Simulation summary

r2SCAN predicts that an O atom (bonded to 1 Ga and 3 Zn; 3.13 Å from the defect) at an O vacancy holding one H (charge -1; as H on metal; the missing O was bonded to 1 Ga and 3 Zn; nearest metals Zn at 1.7 Å, Ga at 1.9 Å, Zn at 1.9 Å, Zn at 2.0 Å and Zn at 3.5 Å) in amorphous Ga-Zn oxide (Ga:Zn = 1:2) (remark: not checked against measurements; a learned potential made the glass; it may ionize in a larger cell; metals trap two of the electrons, and in HSE06 such forms are almost never as stable as charge +1; without the cell's charged background, about 0.2 eV higher per unit of positive charge; with the core hole its sign may differ) has an initial-state contribution to the O 1s binding energy shift from the average over O atoms in the defect-free film of 0.01 eV and an O 1s binding energy shift in the initial-state approximation, relative to the same atom without the defect of -0.04 eV.